Compound  Symmetry  Case  Method  Remark  Result
Si  Pm-3m, no. 221  optimized from Pm-3m input geometry  SCC-DFTB (tight binding)  -  average DOS within approximately ±0.4 eV of the Fermi level 0.483 states/eV per atom
V4WCN4  P3m1, no. 156  -  PET-OMat-S (machine-learned potential)  without LO-TO splitting  highest-frequency Γ mode without LO–TO splitting 711 1/cm